Janus SnSSe (space group P3m1, No. 156) / MACE-MPA-0+D3(BJ) (machine-learned potential) / volume per atom: 24.0 Å³ per atom
hafnium zirconium titanium oxide HfZr₂TiO₈ (space group C222, No. 21) / DFT-r2SCAN / volume per atom: 13.5 Å³ per atom
AuAg₃In intermetallic (space group R3m, No. 160) / DFT-PBEsol / density of states within about 0.2 eV of the Fermi energy: 0.279 states/eV per atom
hafnium zirconium oxide HfZr₃O₈ (space group Pmm2, No. 25), (001) in-plane biaxial strain of +2% / vdW-DF-cx / effective mass of electrons: 0.78 m₀
W₃ReSe₂Te₆ (space group Pm, No. 6) / PBE+D3(BJ) / volume per atom: 23.7 Å³ per atom
In₂PAs (space group P3m1, No. 156), (0001) in-plane biaxial strain of +1% / DFT-PBEsol / computed energy gap: 0.00 eV
tungsten sulfide WS₂, two-dimensional crystal, in-plane uniaxial ε = +3.2%, ⊥ shortest lattice translation, other dimensions kept constant / DFT-PBE (remark: without LO-TO splitting) / highest Γ-point phonon frequency: 418 cm⁻¹
tantalum hydride TaH₂ (space group Fm3̄m, No. 225) / DFT-PBEsol (remark: without LO-TO splitting) / highest Γ-point phonon frequency: 1314 cm⁻¹